Compound  Space group  Theory  Mean C-site bond distance (CN = 6) [Å]
Zr6ScGa2C3 (zirconium scandium gallium carbide)  C2/m  r2SCAN  2.300
ScHfTi2C4 (scandium hafnium titanium carbide)  P2/m  r2SCAN  2.245